First-principles data

Within PET-OMat-S (machine-learned potential), Cs2TeCl4Br2 (space group I4/mmm) is found to have a bulk modulus of 8 GPa.